First-principles data

According to r2SCAN, CIn2OSc6 [#225] has an E_form of -1.2 eV per atom.